DFT results

r²SCAN predicts that Pt2ZrGa [Fm-3m, no. 225] has an average Bader volume of Pt of 21.1 Å^3, an average Bader volume of Zr of 12.1 Å^3 and an average Bader volume of Ga of 13.0 Å^3. r²SCAN predicts that La3Pd2Au [R-3c, no. 167] has an average Bader volume of La of 24.8 Å^3, an average Bader volume of Pd of 31.1 Å^3 and an average Bader volume of Au of 33.2 Å^3. r²SCAN gives Ag14InBi [P4/mmm, no. 123] an average Bader volume of Ag of 18.0 Å^3, an average Bader volume of In of 19.1 Å^3 and an average Bader volume of Bi of 23.0 Å^3. r²SCAN predicts that FeCoIr2 [P4/mmm, no. 123] has an average Bader volume of Fe of 9.2 Å^3, an average Bader volume of Co of 9.7 Å^3 and an average Bader volume of Ir of 16.6 Å^3. r²SCAN predicts that Zr2CrPt9 [P4/mmm, no. 123] has an average Bader volume of Zr of 11.3 Å^3, an average Bader volume of Cr of 10.0 Å^3 and an average Bader volume of Pt of 17.5 Å^3. r²SCAN gives RbBa2AcF8 [I-4m2] an average Bader volume of Rb of 24.2 Å^3, an average Bader volume of Ba of 24.4 Å^3, an average Bader volume of Ac of 21.7 Å^3 and an average Bader volume of F of 16.5 Å^3. r²SCAN predicts that Pd7Pt2Ga2 [Imm2, no. 44] has an average Bader volume of Pd of 15.6 Å^3, an average Bader volume of Pt of 17.7 Å^3 and an average Bader volume of Ga of 11.1 Å^3. r²SCAN predicts that InRhIrO6 [P-31c, no. 163] has an average Bader volume of In of 12.0 Å^3, an average Bader volume of Rh of 10.9 Å^3, an average Bader volume of Ir of 11.0 Å^3 and an average Bader volume of O of 11.7 Å^3. r2SCAN+U predicts that Li6Mn5O10 [Cm, no. 8] has an average Bader volume of Li of 3.0 Å^3, an average Bader volume of Mn of 8.7 Å^3 and an average Bader volume of O of 14.7 Å^3. r2SCAN+rVV10 predicts that C8H16 [P21/c, no. 14] has an average Bader volume of C of 8.3 Å^3 and an average Bader volume of H of 6.8 Å^3. r2SCAN+rVV10 predicts that NH4CdCl3 [Pnma, no. 62] has an average Bader volume of N of 14.7 Å^3, an average Bader volume of H of 2.8 Å^3, an average Bader volume of Cd of 16.1 Å^3 and an average Bader volume of Cl of 29.6 Å^3. r²SCAN gives AlRhO4 [I41md] an average Bader volume of Al of 3.2 Å^3, an average Bader volume of Rh of 10.1 Å^3 and an average Bader volume of O of 11.2 Å^3. r2SCAN+rVV10 predicts that C5H6LiN3O3 [P21/c] has an average Bader volume of Li of 3.1 Å^3, an average Bader volume of C of 7.3 Å^3, an average Bader volume of O of 16.1 Å^3, an average Bader volume of N of 14.9 Å^3 and an average Bader volume of H of 3.5 Å^3. r2SCAN+rVV10 predicts that Th4SiPTe2 [P2/m, no. 10] has an average Bader volume of Th of 24.8 Å^3, an average Bader volume of Si of 29.2 Å^3, an average Bader volume of P of 27.4 Å^3 and an average Bader volume of Te of 37.6 Å^3. r2SCAN+rVV10 gives Ta2PdSe2S4 [C2/m, no. 12] an average Bader volume of Pd of 17.9 Å^3, an average Bader volume of Ta of 12.1 Å^3, an average Bader volume of Se of 25.2 Å^3 and an average Bader volume of S of 23.5 Å^3. r²SCAN predicts that SrMn2B6 [Immm] has an average Bader volume of Sr of 15.0 Å^3, an average Bader volume of Mn of 9.2 Å^3 and an average Bader volume of B of 8.9 Å^3. r²SCAN gives Ag2O [Ibam] an average Bader volume of Ag of 19.2 Å^3 and an average Bader volume of O of 11.2 Å^3. r²SCAN gives Ra2CeO4 [Pbam, no. 55] an average Bader volume of Ra of 27.7 Å^3, an average Bader volume of Ce of 16.8 Å^3 and an average Bader volume of O of 16.5 Å^3. r²SCAN gives SrAu6Bi2 [Immm, no. 71] an average Bader volume of Sr of 18.9 Å^3, an average Bader volume of Au of 25.0 Å^3 and an average Bader volume of Bi of 24.1 Å^3. r²SCAN predicts that PbSc2NpO8 [Cmmm, no. 65] has an average Bader volume of Pb of 13.9 Å^3, an average Bader volume of Sc of 8.6 Å^3, an average Bader volume of Np of 13.9 Å^3 and an average Bader volume of O of 14.0 Å^3. r²SCAN gives LaScAgGa [F-43m] an average Bader volume of La of 22.9 Å^3, an average Bader volume of Sc of 14.2 Å^3, an average Bader volume of Ag of 27.9 Å^3 and an average Bader volume of Ga of 30.0 Å^3. r2SCAN+rVV10 gives ordered Sr0.5Ca0.5PbBr4 [P2/m, no. 10] an average Bader volume of Sr of 19.7 Å^3, an average Bader volume of Ca of 13.9 Å^3, an average Bader volume of Pb of 25.3 Å^3 and an average Bader volume of Br of 41.7 Å^3. r²SCAN predicts that ordered Fe3Ga0.2Al0.8 [P4/mmm, no. 123] has an average Bader volume of Fe of 13.2 Å^3, an average Bader volume of Ga of 13.0 Å^3 and an average Bader volume of Al of 7.6 Å^3. r²SCAN predicts that ordered Cs0.5Na0.5NH2 [P3221, no. 154] has an average Bader volume of Cs of 39.8 Å^3, an average Bader volume of Na of 9.0 Å^3, an average Bader volume of N of 21.8 Å^3 and an average Bader volume of H of 5.5 Å^3.